Calculated properties

PET-OMat-S (machine-learned potential) predicts that the antifluorite SnMg2(111) surface (3.9 Å thin film) has a surface energy per unit area of 0.47 J/m^2. PBE predicts that the orthorhombic FeTe2(001) surface (7.8 Å thin film) (remark: doubtful) has a surface energy per unit area of 0.93 J/m^2. PET-MAD-S 1.6 (machine-learned potential) predicts that the (001) surface of Ti (Fm-3m) (12.2 Å film) has a surface energy per unit area of 1.72 J/m^2. As measured, Ti (phase not stated) has a mean surface energy of 1.69 J/m² (at the melting point). PBE gives the covellite CuS(0001) surface (22.0 Å thin film) a surface energy per unit area of 0.55 J/m^2. PET-MAD-S 1.6 (machine-learned potential) gives a (010) slab of Ag-In-Bi compound AgInBi (Imm2) (8.4 Å thin film) a surface energy per unit area of 0.17 J/m^2. PBEsol gives the C49 ZrSi2(001) surface (9.1 Å thin film) a surface energy per unit area of 1.75 J/m^2. LDA predicts that the (001) surface of PbCl2-type ThS2 (Pnma) (8.6 Å film) (remark: doubtful: it includes the strain energy of another functional's geometry) has a surface energy per unit area of 0.87 J/m^2. PBE+D3 gives the InBPSb(11-20) surface (P3m1) (7.9 Å thin film) (remark: doubtful: it includes the strain energy of another functional's geometry) a surface energy per unit area of 0.59 J/m^2. PET-OMAD-S (machine-learned potential) predicts that a (100) slab of Mo-Co-Ni-Cu compound MoCoNiCu (I-4m2) (5.4 Å thin film) has a surface energy per unit area of 2.69 J/m^2. PBEsol predicts that a (10-10) slab of aluminum vanadium carbide (AlVC2) (P6_3mc) (14.3 Å thin film) has a surface energy per unit area of 1.93 J/m^2. PBE predicts that the Cu2ClI(010) surface (Pmc2_1) (7.0 Å thin film) has a surface energy per unit area of -0.01 J/m^2. LDA gives the (11-20) surface of CoPt2NiSi2 (R3m) (7.7 Å film) (remark: doubtful: it includes the strain energy of another functional's geometry) a surface energy per unit area of 2.44 J/m^2.